DFT-r2SCAN gives Ga7 Ni1 Sr2 (space group P-4m2, #115) a smallest gallium–gallium separation d_min of 2.51 Å, a minimum nickel–gallium bond distance d_min of 2.51 Å and a minimum strontium–gallium bond distance d_min of 3.29 Å.

DFT-r2SCAN predicts that NH4LuP2O7 (space group P21/c) has a minimum nitrogen–hydrogen bond distance d_min of 1.02 Å, a minimum phosphorus–oxygen bond distance d_min of 1.50 Å and a minimum lutetium–oxygen bond distance d_min of 2.15 Å.